First-principles data

Compound	Space group	Case	Method	d ln ρ<sub>e</sub>-ph/dT at T = 300 K (r2SCAN, SOC-corrected where applicable) [% per K]
Pt<sub>5</sub>AlTe<sub>2</sub>	No. 139	spin-orbit: if heavy	Ziman's formula (on r2SCAN's electron-phonon coupling, with PBEsol's spin-orbit correction)	0.348
B2 HfRu	No. 221	spin-orbit: if heavy	Ziman's formula (on r2SCAN's electron-phonon coupling, with PBEsol's spin-orbit correction)	0.368
In<sub>4</sub>As<sub>3</sub>Te	No. 121	-	Ziman's formula (on r2SCAN's electron-phonon coupling, with PBEsol's spin-orbit correction)	0.345
Mo<sub>4</sub>P<sub>3</sub>Te<sub>2</sub>	No. 160	spin-orbit: if heavy	Ziman's formula (on r2SCAN's electron-phonon coupling, with PBEsol's spin-orbit correction)	0.394
ReB2-type WB<sub>2</sub>	No. 194	spin-orbit: if heavy	Ziman's formula (on r2SCAN's electron-phonon coupling, with PBEsol's spin-orbit correction)	0.469
LuScAl<sub>6</sub>	No. 225	spin-orbit: if heavy	Ziman's formula (on r2SCAN's electron-phonon coupling, with PBEsol's spin-orbit correction)	0.400
Pt<sub>6</sub>SbAsTe<sub>2</sub>	No. 160	spin-orbit: if heavy	Ziman's formula (on r2SCAN's electron-phonon coupling, with PBEsol's spin-orbit correction)	0.345
HfTa<sub>2</sub>N	No. 129	-	Ziman's formula (on r2SCAN's electron-phonon coupling, with PBEsol's spin-orbit correction)	0.366
Mg<sub>3</sub>Ta<sub>5</sub>Au<sub>4</sub>	No. 123	spin-orbit: if heavy	Ziman's formula (on r2SCAN's electron-phonon coupling, with PBEsol's spin-orbit correction)	0.347
ScZr<sub>4</sub>Os<sub>5</sub>	No. 12	-	Ziman's formula (on r2SCAN's electron-phonon coupling, with PBEsol's spin-orbit correction)	0.367
Mg3Ta3Au4	P4/mmm	spin-orbit: if heavy	Ziman's formula (on r2SCAN's electron-phonon coupling, with PBEsol's spin-orbit correction)	0.346
Pt3TeSe3	R3m	spin-orbit: if heavy	Ziman's formula (on r2SCAN's electron-phonon coupling, with PBEsol's spin-orbit correction)	0.351
HfNbC2	R-3m	spin-orbit: if heavy	Ziman's formula (on r2SCAN's electron-phonon coupling, with PBEsol's spin-orbit correction)	0.445
TaMo	Imma	-	Ziman's formula (on r2SCAN's electron-phonon coupling, with PBEsol's spin-orbit correction)	0.369
Ir<sub>2</sub>SnSb	No. 26	-	Ziman's formula (on r2SCAN's electron-phonon coupling, with PBEsol's spin-orbit correction)	0.348
CsCl-type HfOs	-	spin-orbit: if heavy	Ziman's formula (on r2SCAN's electron-phonon coupling, with PBEsol's spin-orbit correction)	0.363
AcZnIn	P63mc	spin-orbit: if heavy	Ziman's formula (on r2SCAN's electron-phonon coupling, with PBEsol's spin-orbit correction)	0.345
LiPtCu6	Fm-3m	spin-orbit: if heavy	Ziman's formula (on r2SCAN's electron-phonon coupling, with PBEsol's spin-orbit correction)	0.364
B2 TiOs	No. 221	spin-orbit: if heavy	Ziman's formula (on r2SCAN's electron-phonon coupling, with PBEsol's spin-orbit correction)	0.403
Lu<sub>4</sub>SiSe<sub>3</sub>	No. 139	spin-orbit: if heavy	Ziman's formula (on r2SCAN's electron-phonon coupling, with PBEsol's spin-orbit correction)	0.354
Hf<sub>2</sub>ZnGe<sub>2</sub>As<sub>2</sub>	No. 115	spin-orbit: if heavy	Ziman's formula (on r2SCAN's electron-phonon coupling, with PBEsol's spin-orbit correction)	0.369
Ta<sub>2</sub>N	No. 58	spin-orbit: if heavy	Ziman's formula (on r2SCAN's electron-phonon coupling, with PBEsol's spin-orbit correction)	0.383
MgHfH<sub>4</sub>	No. 166	spin-orbit: if heavy	Ziman's formula (on r2SCAN's electron-phonon coupling, with PBEsol's spin-orbit correction)	0.430
Zr<sub>3</sub>C<sub>2</sub>Te	No. 194	spin-orbit: if heavy	Ziman's formula (on r2SCAN's electron-phonon coupling, with PBEsol's spin-orbit correction)	0.432
Ti<sub>4</sub>RuOs<sub>3</sub>	No. 166	-	Ziman's formula (on r2SCAN's electron-phonon coupling, with PBEsol's spin-orbit correction)	0.400
Pd<sub>2</sub>AgHg	No. 139	spin-orbit: if heavy	Ziman's formula (on r2SCAN's electron-phonon coupling, with PBEsol's spin-orbit correction)	0.347
cubic TaC	-	spin-orbit: if heavy	Ziman's formula (on r2SCAN's electron-phonon coupling, with PBEsol's spin-orbit correction)	0.386
TaW<sub>2</sub>	No. 139	spin-orbit: if heavy	Ziman's formula (on r2SCAN's electron-phonon coupling, with PBEsol's spin-orbit correction)	0.367
CsHf<sub>3</sub>Bi<sub>4</sub>Sb	No. 191	spin-orbit: if heavy	Ziman's formula (on r2SCAN's electron-phonon coupling, with PBEsol's spin-orbit correction)	0.342
Sc2TeS	P63/mmc	spin-orbit: if heavy	Ziman's formula (on r2SCAN's electron-phonon coupling, with PBEsol's spin-orbit correction)	0.379
PtTe<sub>2</sub>	No. 166	spin-orbit: if heavy	Ziman's formula (on r2SCAN's electron-phonon coupling, with PBEsol's spin-orbit correction)	0.350
Be<sub>4</sub>AsTe<sub>3</sub>	No. 121	spin-orbit: if heavy	Ziman's formula (on r2SCAN's electron-phonon coupling, with PBEsol's spin-orbit correction)	0.442